Relaxed structures from a DFT study of O on C's site at the single Shockley stacking fault (3,1) on (0001) in SiC (P63mc); 4H polytype

They can include metastable forms, forms that only their symmetry keeps from distorting, and reference structures, such as a clean host or a free molecule. Many lattices were held, and may come from another functional. Learned potentials proposed many of the starting structures, and made any amorphous part.

A periodic cell with the fault and a point defect at one site (143 C, 1 O and 144 Si atoms), relaxed in r2SCAN:
288
Lattice="9.2277 -5.3276 0 0 10.6552 0 -1.538 -0.8879 30.2142" pbc="T T T"
Si 7.691 -2.666 -0.001
Si 3.077 -0.002 -0.002
Si 6.153 -0.002 -0.001
Si 1.539 2.662 -0.002
Si 4.615 2.662 -0.001
Si 7.691 2.662 -0.002
Si 0.002 5.325 -0.001
Si 3.078 5.326 -0.001
Si 6.153 5.326 -0.001
Si 1.539 7.99 -0.002
Si 4.615 7.989 -0.001
Si 0.001 10.653 -0.002
C 4.618 -2.667 1.894
C 7.694 -2.667 1.894
C 0.003 -0.003 1.894
C 3.079 -0.002 1.894
C 6.156 -0.004 1.895
C 1.542 2.661 1.894
C 4.618 2.661 1.894
C 7.693 2.661 1.894
C 0.004 5.324 1.894
C 3.08 5.325 1.895
C 6.156 5.325 1.894
C 1.541 7.989 1.894
Si 7.694 -4.443 2.516
Si 3.08 -1.779 2.515
Si 6.156 -1.78 2.517
Si 1.542 0.885 2.515
Si 4.618 0.885 2.515
Si 7.694 0.885 2.515
Si 0.004 3.548 2.516
Si 3.08 3.549 2.515
Si 6.156 3.549 2.516
Si 1.542 6.213 2.515
Si 4.619 6.213 2.517
Si 0.004 8.876 2.515
C 7.697 -4.444 4.407
C 3.082 -1.78 4.404
C 6.159 -1.782 4.407
C 1.544 0.884 4.405
C 4.62 0.883 4.404
C 7.697 0.884 4.404
C 0.007 3.547 4.406
C 3.083 3.547 4.404
C 6.158 3.548 4.406
C 1.544 6.212 4.404
C 4.622 6.212 4.407
C 0.006 8.875 4.405
Si 6.162 -3.558 5.041
Si 1.544 -0.892 5.031
Si 4.621 -0.893 5.033
Si 7.696 -0.892 5.034
Si 0.006 1.771 5.035
Si 3.083 1.771 5.033
Si 6.159 1.77 5.032
Si 1.545 4.436 5.033
Si 4.62 4.435 5.034
Si 7.696 4.436 5.035
Si 0.007 7.099 5.033
Si 3.083 7.099 5.033
C 6.168 -3.561 6.943
C 1.546 -0.893 6.927
C 4.624 -0.895 6.926
C 7.698 -0.893 6.928
C 0.009 1.77 6.934
C 3.084 1.77 6.931
C 6.16 1.769 6.925
C 1.548 4.435 6.925
C 4.621 4.434 6.928
C 7.699 4.433 6.934
C 0.009 7.098 6.931
C 3.086 7.098 6.926
Si 3.086 -1.782 7.545
Si 1.548 0.882 7.545
Si 6.156 3.543 7.548
Si 0.01 3.551 7.548
Si 0.01 8.873 7.545
Si 7.707 -4.45 7.565
Si 6.162 -1.78 7.556
Si 4.625 0.88 7.551
Si 7.697 0.882 7.553
Si 3.084 3.548 7.553
Si 1.549 6.209 7.551
Si 4.622 6.208 7.556
C 3.084 -1.781 9.428
C 6.164 -1.784 9.439
C 4.626 0.881 9.436
C 7.699 0.884 9.44
C 3.083 3.545 9.44
C 6.158 3.543 9.43
C 0.011 3.55 9.43
C 1.549 6.208 9.437
C 4.627 6.209 9.439
C 7.722 -4.459 9.488
C 1.551 0.879 9.45
C 0.013 8.871 9.451
Si 0.04 -0.024 10.027
Si 4.62 -2.668 10.071
Si 7.706 -2.66 10.077
Si 3.1 -0.012 10.066
Si 6.161 -0.007 10.084
Si 1.542 2.666 10.064
Si 4.621 2.657 10.074
Si 7.689 2.658 10.064
Si 0.009 5.324 10.073
Si 3.086 5.322 10.084
Si 6.156 5.311 10.078
Si 1.56 7.976 10.066
O 0.264 -0.152 11.839
C 4.592 -2.651 11.945
C 7.711 -2.612 11.938
C 6.118 5.283 11.939
C 3.091 -0.007 11.959
C 6.153 0.007 11.97
C 1.519 2.634 11.954
C 4.616 2.661 11.964
C 7.706 2.694 11.954
C 0.004 5.327 11.964
C 3.071 5.323 11.969
C 1.552 7.982 11.959
Si 3.087 -1.782 12.596
Si 6.139 -1.812 12.627
Si 1.612 0.896 12.591
Si 4.629 0.891 12.596
Si 7.693 0.885 12.593
Si -0.002 3.553 12.597
Si 3.079 3.551 12.594
Si 6.15 3.553 12.597
Si 1.543 6.201 12.596
Si 4.638 6.245 12.627
Si 0.029 8.809 12.592
Si 7.167 -4.137 12.824
C 1.518 0.875 14.443
C 0.001 8.901 14.444
C 3.074 -1.775 14.48
C 6.142 -1.735 14.505
C 4.604 0.896 14.476
C 7.686 0.9 14.473
C 3.064 3.549 14.474
C -0.008 3.551 14.479
C 6.148 3.558 14.478
C 1.526 6.219 14.476
C 4.574 6.203 14.505
C 7.707 -4.45 14.554
Si 6.128 -3.538 15.055
Si 1.537 -0.888 15.103
Si 4.612 -0.873 15.118
Si 7.678 -0.875 15.112
Si -0.005 1.773 15.111
Si 3.069 1.779 15.09
Si 6.145 1.779 15.105
Si 1.531 4.443 15.105
Si 4.597 4.443 15.112
Si 7.689 4.445 15.112
Si -0.006 7.107 15.09
Si 3.062 7.098 15.118
C 6.133 -3.541 16.987
C 1.527 -0.882 16.985
C 4.6 -0.882 17
C 7.686 -0.881 16.995
C -0.003 1.783 16.993
C 3.061 1.777 16.981
C 6.143 1.778 16.99
C 1.532 4.446 16.99
C 4.606 4.439 16.995
C 7.682 4.438 16.993
C -0.009 7.115 16.981
C 3.063 7.112 17
Si 4.606 -2.66 17.625
Si 7.674 -2.662 17.614
Si -0.011 0.006 17.615
Si 3.065 0.003 17.622
Si 6.144 0.002 17.619
Si 1.528 2.671 17.622
Si 4.605 2.666 17.618
Si 7.679 2.668 17.622
Si -0.006 5.333 17.619
Si 3.07 5.333 17.619
Si 6.142 5.339 17.614
Si 1.53 7.998 17.622
C 4.604 -2.659 19.52
C 7.683 -2.66 19.513
C -0.007 0.004 19.512
C 3.066 0.005 19.515
C 6.144 0.003 19.514
C 1.532 2.669 19.515
C 4.605 2.665 19.513
C 7.682 2.666 19.515
C -0.006 5.334 19.513
C 3.069 5.332 19.514
C 6.145 5.331 19.512
C 1.528 7.997 19.515
Si 6.145 -3.548 20.141
Si 1.529 -0.883 20.143
Si 4.606 -0.884 20.143
Si 7.684 -0.885 20.14
Si -0.008 1.78 20.14
Si 3.068 1.78 20.144
Si 6.144 1.778 20.142
Si 1.532 4.445 20.142
Si 4.608 4.443 20.14
Si 7.682 4.444 20.14
Si -0.007 7.108 20.144
Si 3.068 7.108 20.143
C 6.147 -3.549 22.037
C 1.533 -0.885 22.037
C 4.608 -0.884 22.038
C 7.685 -0.885 22.036
C -0.005 1.778 22.036
C 3.071 1.779 22.038
C 6.147 1.778 22.036
C 1.533 4.442 22.036
C 4.609 4.442 22.036
C 7.685 4.442 22.036
C -0.005 7.106 22.038
C 3.07 7.106 22.038
Si 4.609 -2.661 22.659
Si 7.685 -2.662 22.658
Si -0.005 0.002 22.659
Si 3.071 0.003 22.66
Si 6.147 0.002 22.659
Si 1.533 2.666 22.659
Si 4.609 2.666 22.659
Si 7.685 2.667 22.659
Si -0.005 5.33 22.659
Si 3.071 5.33 22.659
Si 6.147 5.33 22.658
Si 1.533 7.994 22.66
C 4.61 -2.662 24.549
C 7.687 -2.662 24.548
C -0.004 0.001 24.548
C 3.072 0.001 24.549
C 6.149 0.001 24.548
C 1.534 2.665 24.549
C 4.61 2.665 24.549
C 7.686 2.665 24.548
C -0.003 5.329 24.549
C 3.073 5.329 24.548
C 6.148 5.329 24.548
C 1.534 7.993 24.549
Si 7.687 -4.439 25.177
Si 3.073 -1.775 25.178
Si 6.149 -1.775 25.177
Si 1.535 0.889 25.177
Si 4.611 0.889 25.178
Si 7.687 0.889 25.177
Si -0.003 3.553 25.177
Si 3.073 3.553 25.177
Si 6.149 3.553 25.177
Si 1.535 6.217 25.177
Si 4.611 6.217 25.177
Si -0.003 8.88 25.178
C 7.688 -4.44 27.073
C 3.075 -1.776 27.073
C 6.151 -1.776 27.073
C 1.537 0.888 27.073
C 4.613 0.888 27.073
C 7.689 0.888 27.073
C -0.001 3.551 27.073
C 3.075 3.551 27.073
C 6.151 3.551 27.073
C 1.537 6.215 27.073
C 4.613 6.215 27.073
C -0.001 8.879 27.073
Si 4.613 -2.665 27.694
Si 7.689 -2.664 27.694
Si -0.001 -0.001 27.694
Si 3.075 -0.001 27.695
Si 6.151 -0.001 27.695
Si 1.537 2.663 27.694
Si 4.613 2.663 27.695
Si 7.689 2.663 27.694
Si -0.001 5.327 27.695
Si 3.075 5.327 27.694
Si 6.151 5.327 27.694
Si 1.537 7.991 27.694
C 4.615 -2.666 29.584
C 7.691 -2.666 29.584
C 0.001 -0.002 29.584
C 3.077 -0.002 29.584
C 6.153 -0.002 29.584
C 1.539 2.662 29.584
C 4.615 2.662 29.584
C 7.691 2.662 29.584
C 0.001 5.326 29.584
C 3.077 5.326 29.584
C 6.153 5.326 29.584
C 1.539 7.99 29.584

A periodic cell with the fault and a point defect at one site (143 C, 1 O and 144 Si atoms), relaxed in r2SCAN:
288
Lattice="9.2277 -5.3276 0 0 10.6552 0 -1.538 -0.8879 30.2142" pbc="T T T"
Si 4.631 -2.664 0
Si 7.707 -2.644 -0.001
Si 6.142 0.006 0.001
Si 9.219 0.023 0.008
Si 4.598 2.683 -0.001
Si 7.675 2.666 0
Si 3.085 5.348 0.007
Si 6.164 5.334 0.001
Si 1.534 2.831 0.095
C 4.616 -2.639 1.894
C 7.698 -2.638 1.894
C 0.023 0.028 1.862
C 3.055 0.028 1.86
C 6.147 0.023 1.893
C 4.607 2.689 1.894
C 7.689 2.689 1.894
C -0.008 5.36 1.9
C 3.085 5.359 1.899
C 6.158 5.35 1.893
C 1.539 8.007 1.887
C 1.538 2.739 1.968
Si 7.697 -4.413 2.507
Si 3.071 -1.758 2.511
Si 6.154 -1.754 2.518
Si 1.539 0.939 2.51
Si 4.608 0.914 2.507
Si 7.685 0.914 2.522
Si -0.004 3.597 2.546
Si 3.081 3.597 2.546
Si 6.151 3.574 2.518
Si 1.539 6.233 2.52
Si 4.619 6.241 2.522
Si 0.006 8.898 2.511
C 7.697 -4.422 4.397
C 3.075 -1.754 4.399
C 6.153 -1.755 4.406
C 1.539 0.908 4.404
C 4.608 0.906 4.397
C 7.686 0.909 4.409
C -0.009 3.577 4.427
C 3.086 3.577 4.427
C 6.152 3.572 4.406
C 1.539 6.235 4.408
C 4.619 6.236 4.409
C 0.003 8.901 4.399
Si 6.157 -3.532 5.034
Si 1.539 -0.867 5.035
Si 4.613 -0.87 5.032
Si 7.685 -0.866 5.047
Si 0.001 1.796 5.038
Si 3.076 1.796 5.039
Si 6.148 1.796 5.034
Si 1.539 4.46 5.043
Si 4.62 4.462 5.047
Si 7.692 4.458 5.032
Si 0 7.123 5.035
Si 3.077 7.123 5.035
C 6.155 -3.536 6.929
C 1.538 -0.874 6.929
C 4.613 -0.873 6.928
C 7.687 -0.87 6.937
C 0.001 1.791 6.932
C 3.076 1.791 6.932
C 6.149 1.791 6.929
C 1.538 4.456 6.935
C 4.618 4.458 6.937
C 7.691 4.455 6.928
C -0.001 7.119 6.93
C 3.077 7.119 6.929
Si 7.692 -4.426 7.554
Si 3.076 -1.761 7.553
Si 6.151 -1.761 7.555
Si 1.538 0.902 7.554
Si 4.613 0.902 7.554
Si 7.688 0.904 7.555
Si 0 3.567 7.555
Si 3.077 3.567 7.555
Si 6.153 3.567 7.555
Si 1.538 6.231 7.554
Si 4.616 6.232 7.555
Si 0.001 8.894 7.553
C 7.69 -4.429 9.442
C 3.076 -1.765 9.441
C 6.151 -1.766 9.442
C 1.538 0.898 9.442
C 4.614 0.898 9.442
C 7.69 0.9 9.443
C 0 3.562 9.443
C 3.077 3.562 9.443
C 6.153 3.562 9.442
C 1.538 6.227 9.442
C 4.615 6.227 9.443
C 0 8.89 9.441
Si 4.614 -2.653 10.073
Si 7.69 -2.654 10.072
Si 0 0.01 10.072
Si 3.076 0.01 10.072
Si 6.152 0.01 10.072
Si 1.538 2.674 10.072
Si 4.615 2.673 10.072
Si 7.69 2.674 10.073
Si 0 5.338 10.072
Si 3.076 5.338 10.072
Si 6.152 5.338 10.072
Si 1.538 8.002 10.072
C 4.614 -2.658 11.967
C 7.69 -2.658 11.966
C 0 0.006 11.966
C 3.076 0.006 11.966
C 6.152 0.006 11.966
C 1.538 2.669 11.966
C 4.614 2.67 11.966
C 7.69 2.67 11.967
C 0 5.333 11.966
C 3.076 5.333 11.966
C 6.152 5.333 11.966
C 1.538 7.998 11.966
Si 7.69 -4.435 12.589
Si 3.076 -1.771 12.589
Si 6.152 -1.771 12.589
Si 1.538 0.893 12.589
Si 4.614 0.893 12.589
Si 7.69 0.893 12.589
Si 0 3.557 12.589
Si 3.076 3.557 12.589
Si 6.152 3.557 12.589
Si 1.538 6.221 12.589
Si 4.614 6.221 12.589
Si 0 8.885 12.59
C 7.69 -4.438 14.478
C 3.076 -1.775 14.478
C 6.152 -1.775 14.478
C 1.538 0.889 14.478
C 4.614 0.889 14.478
C 7.69 0.889 14.478
C 0 3.553 14.477
C 3.076 3.553 14.478
C 6.152 3.553 14.478
C 1.538 6.217 14.477
C 4.614 6.217 14.478
C 0 8.881 14.478
Si 6.152 -3.551 15.103
Si 1.538 -0.887 15.103
Si 4.614 -0.888 15.103
Si 7.69 -0.888 15.102
Si 0 1.776 15.102
Si 3.076 1.776 15.102
Si 6.152 1.776 15.103
Si 1.538 4.44 15.102
Si 4.614 4.44 15.102
Si 7.69 4.44 15.103
Si 0 7.104 15.103
Si 3.076 7.104 15.103
C 6.152 -3.555 16.991
C 1.538 -0.891 16.991
C 4.614 -0.891 16.991
C 7.69 -0.891 16.991
C 0 1.773 16.991
C 3.076 1.773 16.991
C 6.151 1.772 16.991
C 1.538 4.436 16.991
C 4.614 4.436 16.991
C 7.69 4.436 16.991
C 0 7.1 16.991
C 3.076 7.1 16.991
Si 4.614 -2.668 17.621
Si 7.69 -2.668 17.621
Si 0 -0.004 17.621
Si 3.076 -0.004 17.621
Si 6.152 -0.005 17.621
Si 1.538 2.659 17.621
Si 4.613 2.66 17.621
Si 7.689 2.66 17.62
Si 0 5.323 17.621
Si 3.076 5.323 17.621
Si 6.152 5.324 17.621
Si 1.538 7.987 17.621
C 4.615 -2.672 19.514
C 7.69 -2.672 19.515
C 0 -0.008 19.514
C 3.076 -0.008 19.514
C 6.152 -0.009 19.514
C 1.538 2.655 19.515
C 4.613 2.656 19.514
C 7.69 2.655 19.514
C 0 5.318 19.515
C 3.076 5.318 19.514
C 6.152 5.32 19.514
C 1.538 7.983 19.514
Si 6.152 -3.56 20.144
Si 1.538 -0.897 20.142
Si 4.613 -0.897 20.143
Si 7.69 -0.898 20.144
Si 0 1.767 20.144
Si 3.076 1.767 20.144
Si 6.151 1.766 20.141
Si 1.538 4.43 20.144
Si 4.615 4.431 20.143
Si 7.69 4.431 20.142
Si 0 7.094 20.141
Si 3.077 7.094 20.141
C 6.153 -3.565 22.038
C 1.539 -0.902 22.035
C 4.612 -0.901 22.037
C 7.69 -0.902 22.038
C 0.001 1.763 22.038
C 3.076 1.763 22.038
C 6.149 1.761 22.033
C 1.539 4.425 22.038
C 4.616 4.427 22.037
C 7.69 4.426 22.035
C 0 7.089 22.034
C 3.079 7.088 22.033
Si 4.615 -2.678 22.661
Si 7.691 -2.679 22.665
Si 0.001 -0.014 22.657
Si 3.075 -0.013 22.662
Si 6.151 -0.014 22.66
Si 1.538 2.649 22.665
Si 7.687 2.647 22.653
Si 4.614 2.65 22.66
Si 0.001 5.313 22.661
Si 3.078 5.313 22.66
Si 6.154 5.315 22.662
Si 1.542 7.975 22.653
C 4.615 -2.68 24.548
C 0.001 -0.023 24.547
C 6.15 -0.018 24.546
C 4.614 2.648 24.548
C 7.684 2.641 24.536
C 0.001 5.309 24.548
C 3.08 5.309 24.547
C 1.545 7.968 24.536
C 7.692 -2.683 24.556
C 3.073 -0.016 24.553
C 1.537 2.644 24.556
C 6.156 5.312 24.553
Si 7.696 -4.459 25.185
Si 3.077 -1.794 25.177
Si 6.152 -1.792 25.183
Si 1.534 0.868 25.184
Si 4.614 0.872 25.179
Si 7.688 0.867 25.175
Si 0.001 3.535 25.187
Si 3.077 3.535 25.183
Si 6.152 3.534 25.178
Si 1.542 6.194 25.175
Si 4.616 6.2 25.18
Si 0.001 8.842 25.15
C 0.001 8.825 27.028
C 7.708 -4.467 27.101
C 3.077 -1.792 27.072
C 6.155 -1.792 27.075
C 1.523 0.86 27.1
C 4.611 0.875 27.072
C 7.686 0.864 27.067
C 0.001 3.535 27.08
C 3.074 3.535 27.075
C 6.153 3.536 27.072
C 1.544 6.191 27.067
C 4.619 6.203 27.073
Si 0.002 -0.077 27.612
Si 4.619 -2.676 27.7
Si 7.694 -2.673 27.718
Si 3.079 -0.013 27.694
Si 6.148 -0.014 27.701
Si 7.686 2.633 27.687
Si 1.535 2.654 27.718
Si 4.61 2.652 27.7
Si 0.001 5.314 27.7
Si 3.081 5.313 27.701
Si 6.152 5.314 27.694
Si 1.543 7.959 27.686
O 0.007 -0.511 29.356
C 4.618 -2.656 29.585
C 7.668 -2.609 29.59
C 3.044 0.007 29.576
C 6.131 0.016 29.585
C 7.678 2.642 29.577
C 1.558 2.714 29.591
C 4.61 2.671 29.585
C 0.001 5.333 29.583
C 3.098 5.342 29.585
C 6.187 5.335 29.576
C 1.553 7.965 29.576
Si 1.568 -0.937 30.201
Si 7.666 4.397 30.203
Si 0.001 7.096 30.206

A periodic cell with the fault and a point defect at one site (143 C, 1 O and 144 Si atoms), relaxed in r2SCAN:
288
Lattice="9.2277 -5.3276 0 0 10.6552 0 -1.538 -0.8879 30.2142" pbc="T T T"
Si 4.614 -2.65 0.003
Si 7.68 -2.633 0.001
Si 6.15 0.018 0.006
Si 1.547 2.693 0.002
Si 4.614 2.678 0.003
Si 7.69 2.681 0.031
Si 0 5.344 0.009
Si 3.078 5.345 0.006
Si 1.538 8.008 0.03
O -0.006 0.645 1.551
C 4.612 -2.663 1.895
C 7.665 -2.629 1.898
C 3.041 -0.008 1.874
C 6.132 -0.001 1.897
C 7.68 2.63 1.91
C 1.561 2.693 1.899
C 4.618 2.665 1.895
C 0.001 5.329 1.899
C 3.097 5.324 1.897
C 6.188 5.321 1.874
C 1.554 7.953 1.909
Si 7.678 -4.405 2.495
Si 3.06 -1.789 2.519
Si 6.134 -1.763 2.523
Si 1.545 0.913 2.497
Si 4.6 0.889 2.515
Si 7.686 0.879 2.529
Si 6.169 3.539 2.52
Si 0.001 3.562 2.52
Si 3.093 3.561 2.523
Si 1.544 6.204 2.529
Si 4.628 6.216 2.515
Si 0.007 8.816 2.63
C 7.719 -4.464 4.372
C 3.07 -1.789 4.406
C 6.148 -1.792 4.408
C 1.51 0.863 4.375
C 4.606 0.871 4.402
C 7.685 0.862 4.417
C 0 3.539 4.408
C 3.08 3.535 4.408
C 6.158 3.539 4.406
C 1.544 6.189 4.417
C 4.622 6.199 4.401
C 0.001 8.8 4.505
Si 6.161 -3.571 5.022
Si 1.522 -0.918 5.042
Si 4.608 -0.906 5.038
Si 7.686 -0.907 5.042
Si 0 1.765 5.037
Si 3.067 1.756 5.022
Si 6.152 1.758 5.038
Si 1.543 4.42 5.042
Si 4.62 4.422 5.038
Si 7.707 4.409 5.041
Si 3.077 7.086 5.038
Si 0 7.054 5.074
C 6.157 -3.576 6.92
C 1.54 -0.907 6.936
C 4.614 -0.908 6.931
C 7.688 -0.912 6.935
C 0 1.754 6.927
C 3.071 1.752 6.921
C 6.152 1.756 6.933
C 1.54 4.415 6.935
C 4.614 4.42 6.931
C 7.688 4.421 6.935
C 3.076 7.083 6.933
C 0.001 7.058 6.963
Si 7.691 -4.462 7.555
Si 3.076 -1.795 7.556
Si 6.152 -1.799 7.552
Si 1.538 0.866 7.555
Si 4.613 0.868 7.552
Si 7.688 0.861 7.567
Si 0 3.531 7.556
Si 3.077 3.529 7.552
Si 6.152 3.533 7.556
Si 1.541 6.188 7.567
Si 4.616 6.195 7.551
Si 0.001 8.851 7.553
C 7.691 -4.456 9.443
C 3.076 -1.793 9.444
C 6.151 -1.795 9.441
C 1.538 0.872 9.443
C 4.612 0.871 9.441
C 0 3.534 9.443
C 3.078 3.532 9.441
C 6.152 3.534 9.444
C 4.616 6.198 9.441
C 0 8.861 9.444
C 7.685 0.868 9.451
C 1.543 6.195 9.452
Si 4.614 -2.681 10.073
Si 7.69 -2.68 10.073
Si 0 -0.018 10.072
Si 3.075 -0.017 10.073
Si 6.149 -0.019 10.075
Si 1.539 2.647 10.073
Si 4.615 2.646 10.073
Si 7.69 2.646 10.074
Si 0 5.31 10.075
Si 3.08 5.309 10.075
Si 6.153 5.311 10.073
Si 1.539 7.974 10.074
C 4.614 -2.677 11.967
C 7.69 -2.676 11.967
C 0 -0.013 11.967
C 3.076 -0.013 11.967
C 6.15 -0.014 11.969
C 1.538 2.652 11.967
C 4.614 2.65 11.967
C 7.69 2.651 11.968
C 0 5.314 11.969
C 3.078 5.314 11.969
C 6.153 5.315 11.967
C 1.538 7.979 11.968
Si 7.69 -4.452 12.59
Si 3.076 -1.788 12.59
Si 6.151 -1.789 12.591
Si 1.538 0.876 12.59
Si 4.613 0.876 12.591
Si 7.689 0.875 12.59
Si 0 3.54 12.591
Si 3.077 3.539 12.591
Si 6.152 3.54 12.59
Si 1.539 6.203 12.59
Si 4.615 6.203 12.591
Si 0 8.867 12.591
C 7.69 -4.448 14.479
C 3.076 -1.784 14.479
C 6.152 -1.784 14.479
C 1.538 0.88 14.479
C 4.614 0.88 14.479
C 7.69 0.88 14.479
C 0 3.543 14.479
C 3.076 3.544 14.479
C 6.152 3.544 14.479
C 1.538 6.207 14.479
C 4.615 6.208 14.479
C 0 8.871 14.479
Si 6.152 -3.559 15.104
Si 1.538 -0.895 15.103
Si 4.614 -0.895 15.104
Si 7.69 -0.895 15.104
Si 0 1.769 15.104
Si 3.076 1.769 15.104
Si 6.152 1.769 15.103
Si 1.538 4.432 15.104
Si 4.614 4.432 15.104
Si 7.69 4.432 15.103
Si 0 7.096 15.103
Si 3.076 7.096 15.103
C 6.152 -3.555 16.993
C 1.538 -0.891 16.992
C 4.614 -0.891 16.992
C 7.69 -0.891 16.992
C 0 1.773 16.992
C 3.076 1.773 16.992
C 6.152 1.773 16.992
C 1.538 4.437 16.992
C 4.614 4.437 16.992
C 7.69 4.437 16.992
C 0 7.1 16.992
C 3.076 7.1 16.992
Si 4.614 -2.666 17.622
Si 7.69 -2.666 17.622
Si 0 -0.002 17.622
Si 3.076 -0.002 17.622
Si 6.152 -0.002 17.621
Si 1.538 2.662 17.622
Si 4.614 2.662 17.622
Si 7.69 2.662 17.621
Si 0 5.326 17.621
Si 3.076 5.325 17.622
Si 6.152 5.325 17.622
Si 1.538 7.989 17.621
C 4.614 -2.661 19.515
C 7.69 -2.661 19.515
C 0 0.002 19.515
C 3.076 0.002 19.515
C 6.152 0.003 19.515
C 1.538 2.666 19.515
C 4.614 2.666 19.515
C 7.69 2.666 19.515
C 0 5.33 19.515
C 3.076 5.33 19.515
C 6.152 5.33 19.515
C 1.538 7.994 19.515
Si 6.152 -3.549 20.143
Si 1.538 -0.885 20.143
Si 4.615 -0.885 20.143
Si 7.69 -0.885 20.143
Si 0 1.779 20.143
Si 3.076 1.779 20.143
Si 6.152 1.779 20.143
Si 1.538 4.443 20.143
Si 4.614 4.443 20.143
Si 7.69 4.443 20.143
Si 0 7.106 20.143
Si 3.076 7.107 20.143
C 6.152 -3.544 22.037
C 1.539 -0.881 22.037
C 4.616 -0.879 22.037
C 7.69 -0.88 22.037
C 0 1.784 22.037
C 3.076 1.784 22.037
C 6.152 1.784 22.037
C 1.537 4.448 22.037
C 4.614 4.447 22.037
C 7.69 4.447 22.037
C 0 7.111 22.037
C 3.076 7.112 22.037
Si 4.615 -2.654 22.659
Si 7.69 -2.655 22.66
Si 0.001 0.008 22.66
Si 3.077 0.008 22.659
Si 6.153 0.009 22.662
Si 1.538 2.673 22.659
Si 4.614 2.672 22.66
Si 7.69 2.672 22.661
Si -0.001 5.337 22.662
Si 3.075 5.336 22.659
Si 6.152 5.335 22.659
Si 1.538 8 22.66
C 7.69 -2.65 24.547
C 4.614 -2.649 24.546
C 0.001 0.012 24.548
C 3.078 0.012 24.546
C 1.538 2.678 24.546
C 4.615 2.675 24.549
C 7.69 2.676 24.549
C 3.075 5.34 24.546
C 6.151 5.34 24.547
C 1.538 8.003 24.548
C 6.155 0.014 24.552
C -0.002 5.341 24.552
Si 7.69 -4.425 25.173
Si 3.075 -1.763 25.177
Si 6.153 -1.762 25.18
Si 1.542 0.903 25.172
Si 4.615 0.9 25.179
Si 7.69 0.905 25.187
Si 0 3.566 25.18
Si 3.077 3.565 25.177
Si 6.153 3.563 25.178
Si 1.537 6.228 25.179
Si 4.611 6.231 25.172
Si 0 8.891 25.178
C 7.69 -4.422 27.065
C 3.073 -1.759 27.071
C 6.153 -1.758 27.074
C 1.545 0.91 27.062
C 4.616 0.902 27.073
C 7.69 0.914 27.089
C -0.001 3.57 27.074
C 3.079 3.568 27.071
C 6.151 3.569 27.074
C 1.536 6.23 27.073
C 4.606 6.238 27.062
C 0.001 8.896 27.074
Si 4.611 -2.644 27.694
Si 7.69 -2.647 27.697
Si 0.011 0.024 27.672
Si 3.077 0.016 27.694
Si 6.152 0.018 27.705
Si 1.54 2.683 27.694
Si 4.614 2.676 27.697
Si 7.69 2.694 27.713
Si 0 5.345 27.705
Si 3.075 5.344 27.694
Si 6.14 5.352 27.671
Si 1.538 8.003 27.697
C 4.609 -2.641 29.579
C 7.69 -2.649 29.586
C 0.022 0.033 29.553
C 3.075 0.016 29.581
C 6.155 0.021 29.591
C 1.543 2.685 29.58
C 4.617 2.673 29.584
C 7.69 2.723 29.638
C -0.003 5.349 29.59
C 3.076 5.344 29.581
C 6.129 5.361 29.552
C 1.535 8.001 29.583
Si 7.689 -6.114 30.107
Si 1.54 -0.88 30.198
Si 4.612 4.448 30.197
